Calculated properties

tetragonal ZrSiO4 [I41/amd], interstitial C by r2SCAN with HSE06 band edges (remark: a lower state may be missing) => zero phonon line (electron capture at charge +2) 3.28 eV, relaxation energy (electron capture at charge +2) 1.24 eV, mean phonon energy (electron capture at charge +2) 117 meV, lower bound on the Huang Rhys factor (electron capture at charge +2) 10.6, classical barrier to nonradiative capture (electron capture at charge +2) 0.84 eV, emission width at 300 K (electron capture at charge +2) 0.91 eV
monoclinic As2Se3, Nb-for-As substitution, 4e position, CN = 3 (Se), average neighbour distance 2.43 Å by DFT-HSE06 => zero phonon line (electron capture at charge +1) 1.16 eV, relaxation energy (electron capture at charge +1) 0.30 eV, mean phonon energy (electron capture at charge +1) 19 meV, classical barrier to nonradiative capture (electron capture at charge +1) 0.63 eV, emission peak if radiative (electron capture at charge +1) 0.86 eV, emission width at 300 K (electron capture at charge +1) 0.30 eV
GeSi3 [P-4m2], Pd on Si's site, an ordered alloy, on the 1c site with 4 Si neighbours at a mean 2.36 Å by DD-RSH-CAM (remark: this method missed its lab check on levels) => zero phonon line (electron capture at charge +1) 0.66 eV
tetragonal MgZnSe2 [P-4m2], Sb-for-Mg substitution, alloy with ordered site occupancies by DFT-HSE06 => zero phonon line (hole capture at charge 0) 2.11 eV, relaxation energy (hole capture at charge 0) 0.76 eV, mean phonon energy (hole capture at charge 0) 16 meV, lower bound on the Huang Rhys factor (hole capture at charge 0) 49.0, classical barrier to nonradiative capture (hole capture at charge 0) 0.59 eV, emission peak if radiative (hole capture at charge 0) 1.34 eV
tetragonal perovskite BaTiO3, Ca-for-Ti substitution by DD-RSH-CAM (remark: the perfect host is probably unstable at 0 K; a charge may not be stable) => zero phonon line (electron capture at charge -1) 3.24 eV, relaxation energy (electron capture at charge -1) 1.16 eV, mean phonon energy (electron capture at charge -1) 57 meV, lower bound on the Huang Rhys factor (electron capture at charge -1) 20.2, classical barrier to nonradiative capture (electron capture at charge -1) 0.94 eV, emission peak if radiative (electron capture at charge -1) 2.08 eV
rhombohedral AlF3, vanadium-for-Al substitution by DFT-HSE06 (remark: this method missed its lab check on levels) => zero phonon line (electron capture at charge +1) 7.08 eV, relaxation energy (electron capture at charge +1) 1.67 eV, mean phonon energy (electron capture at charge +1) 87 meV, lower bound on the Huang Rhys factor (electron capture at charge +1) 19.2, classical barrier to nonradiative capture (electron capture at charge +1) 4.41 eV, emission peak if radiative (electron capture at charge +1) 5.42 eV
CuAu-ordered GaAlAs2 [P-4m2], Ba-for-Al substitution, alloy with ordered site occupancies by DD-RSH-CAM (remark: this method missed its lab check on levels) => zero phonon line (electron capture at charge 0) 1.18 eV, relaxation energy (electron capture at charge 0) 0.32 eV, mean phonon energy (electron capture at charge 0) 18 meV, classical barrier to nonradiative capture (electron capture at charge 0) 0.57 eV, emission peak if radiative (electron capture at charge 0) 0.86 eV, emission width at 300 K (electron capture at charge 0) 0.31 eV
cubic In3AlAs4 [P-43m], interstitial Fe, alloy with ordered site occupancies by r2SCAN+rVV10 with HSE06 band edges (remark: a lower state may be missing) => zero phonon line (hole capture at charge +1) 0.55 eV, relaxation energy (hole capture at charge +1) 0.51 eV, mean phonon energy (hole capture at charge +1) 14 meV, lower bound on the Huang Rhys factor (hole capture at charge +1) 36.7, classical barrier to nonradiative capture (hole capture at charge +1) 0.00 eV
ferroelectric LiNbO3 [R3c], Sr on Li's site by DFT-HSE06 (remark: this method missed its lab check on levels) => zero phonon line (hole capture at charge 0) 4.57 eV, relaxation energy (hole capture at charge 0) 0.50 eV, mean phonon energy (hole capture at charge 0) 52 meV, lower bound on the Huang Rhys factor (hole capture at charge 0) 9.6, classical barrier to nonradiative capture (hole capture at charge 0) 8.34 eV, emission peak if radiative (hole capture at charge 0) 4.07 eV
MgAl2O4 spinel [Fd-3m], Ru-for-Al substitution by r2SCAN with HSE06 band edges => zero phonon line (electron capture at charge +1) 4.17 eV, relaxation energy (electron capture at charge +1) 0.95 eV, mean phonon energy (electron capture at charge +1) 86 meV, lower bound on the Huang Rhys factor (electron capture at charge +1) 10.9, classical barrier to nonradiative capture (electron capture at charge +1) 2.75 eV, emission width at 300 K (electron capture at charge +1) 0.70 eV
monoclinic YAl3N4 [Cm], Ba-for-Al substitution, ordered alloy, Wyckoff position 2a, coordinated by 4 N at an average distance of 1.96 Å by DFT-HSE06 (remark: not checked against measurements) => zero phonon line (electron capture at charge 0) 3.10 eV, relaxation energy (electron capture at charge 0) 0.79 eV, mean phonon energy (electron capture at charge 0) 63 meV, lower bound on the Huang Rhys factor (electron capture at charge 0) 12.5, classical barrier to nonradiative capture (electron capture at charge 0) 1.70 eV, emission peak if radiative (electron capture at charge 0) 2.32 eV
Al2SbAs [P-4m2], interstitial O, an ordered alloy by DD-RSH-CAM (remark: a lower state may be missing; this method missed its lab check on levels) => zero phonon line (hole capture at charge -2) 0.92 eV, relaxation energy (hole capture at charge -2) 0.37 eV, classical barrier to nonradiative capture (hole capture at charge -2) 0.21 eV, emission peak if radiative (hole capture at charge -2) 0.55 eV
Ga7AlAs8 [F-43m], Ta on Ga's site, an ordered alloy, on the 4a site with 4 As neighbours at a mean 2.46 Å by r2SCAN with HSE06 band edges => zero phonon line (electron capture at charge +1) 0.88 eV, relaxation energy (electron capture at charge +1) 0.09 eV, emission width at 300 K (electron capture at charge +1) 0.16 eV
cubic Zn4SeS3 [P-43m], K-for-Zn substitution, alloy with ordered site occupancies by DD-RSH-CAM (remark: a lower state may be missing; a charge may not be stable; this method missed its lab check on levels) => zero phonon line (electron capture at charge 0) 2.86 eV, relaxation energy (electron capture at charge 0) 0.42 eV, mean phonon energy (electron capture at charge 0) 24 meV, classical barrier to nonradiative capture (electron capture at charge 0) 3.53 eV, emission peak if radiative (electron capture at charge 0) 2.44 eV, emission width at 300 K (electron capture at charge 0) 0.36 eV
HfZrO4 [Cmmm], Re-for-Zr substitution by DD-RSH-CAM => zero phonon line (electron capture at charge +1) 3.61 eV, relaxation energy (electron capture at charge +1) 1.17 eV, mean phonon energy (electron capture at charge +1) 87 meV, lower bound on the Huang Rhys factor (electron capture at charge +1) 13.4, classical barrier to nonradiative capture (electron capture at charge +1) 1.28 eV, emission peak if radiative (electron capture at charge +1) 2.44 eV
cubic MgZn7Se8 [F-43m], C-for-Se substitution, ordered alloy, 16e site, 3 Zn + 1 Mg neighbours at a mean 2.47 Å by r2SCAN with HSE06 band edges => zero phonon line (hole capture at charge -2) 1.88 eV, relaxation energy (hole capture at charge -2) 0.44 eV, mean phonon energy (hole capture at charge -2) 38 meV, lower bound on the Huang Rhys factor (hole capture at charge -2) 11.3, classical barrier to nonradiative capture (hole capture at charge -2) 1.20 eV, emission width at 300 K (hole capture at charge -2) 0.38 eV